Computed values

## tetragonal Co4Ni15Ge [P4/mmm, #123], interstitial O atom
r²SCAN results
binding energy of one added O atom: -0.09 eV
volume that one added O atom takes up: 9.5 Å³
change of the cell's net moment with one O atom added: -0.01 μB

## tetragonal SrAg9Ga2 [I4_1/amd, #141], interstitial O atom
r²SCAN results
binding energy of one added O atom: 2.30 eV
volume that one added O atom takes up: 6.7 Å³
change of the cell's net moment with one O atom added: 0.00 μB

## ThUCu4Si4 [P4/mmm], interstitial O
r²SCAN results
remark: with the framework broken
binding energy of one added O atom: 2.11 eV

## hexagonal AlZr4N3 [P6_3/mmc, #194], interstitial O atom
revTPSS results
binding energy of one added O atom: 4.05 eV
volume that one added O atom takes up: 1.3 Å³
change of the cell's net moment with one O atom added: 0.00 μB

## beta-diniobium carbide, interstitial O atom
r²SCAN results
binding energy of one added O atom: 3.50 eV
volume that one added O atom takes up: 2.2 Å³
change of the cell's net moment with one O atom added: 0.00 μB

## hexagonal Hf5GaSn3 [P6_3/mcm, #193], interstitial O atom
r²SCAN results
binding energy of one added O atom: 2.79 eV
volume that one added O atom takes up: 12.3 Å³
change of the cell's net moment with one O atom added: 0.00 μB

## monoclinic CoNi3Si4 [P2_1/m, #11], interstitial O atom
r²SCAN results
binding energy of one added O atom: 0.26 eV
volume that one added O atom takes up: 7.9 Å³
change of the cell's net moment with one O atom added: 0.00 μB

## orthorhombic Ca4Pd3Cu [Pmm2, #25], interstitial O atom
r²SCAN results
remark: sensitive to the k-mesh
binding energy of one added O atom: 4.08 eV

## VMo2C2 [R-3m], interstitial O
r²SCAN results
binding energy of one added O atom: 1.43 eV
volume that one added O atom takes up: 4.6 Å³
change of the cell's net moment with one O atom added: 0.00 μB

## orthorhombic ScNbP [Pnma, #62], interstitial O atom
LDA results
binding energy of one added O atom: 4.29 eV
volume that one added O atom takes up: 9.0 Å³
change of the cell's net moment with one O atom added: 0.00 μB

## tetragonal BaTi2Ir2 [I4/mmm, #139], interstitial O atom
r²SCAN results
binding energy of one added O atom: 3.62 eV
volume that one added O atom takes up: 37.1 Å³

## orthorhombic Ba4AlSi3 [Pmm2, #25], interstitial O atom
r²SCAN results
binding energy of one added O atom: 5.21 eV
volume that one added O atom takes up: 2.5 Å³
change of the cell's net moment with one O atom added: -3.74 μB

## orthorhombic ordered TiGe0.5Si1.5 [Pmmn, #59], interstitial O atom
r²SCAN results
binding energy of one added O atom: 1.05 eV
volume that one added O atom takes up: 12.9 Å³
change of the cell's net moment with one O atom added: 0.00 μB

## Cu3SbTe4 [I-42m], interstitial O
r2SCAN+rVV10 results
remark: with the framework broken
binding energy of one added O atom: 0.60 eV

## triclinic Ni13Pt2 [P-1, #2], interstitial O atom
r²SCAN results
binding energy of one added O atom: 0.65 eV
volume that one added O atom takes up: 6.5 Å³
change of the cell's net moment with one O atom added: 0.48 μB

## tetragonal Ti5Si2Sb [I4/mcm, #140], interstitial O atom
r²SCAN results
binding energy of one added O atom: 5.31 eV
volume that one added O atom takes up: 3.7 Å³
change of the cell's net moment with one O atom added: 0.00 μB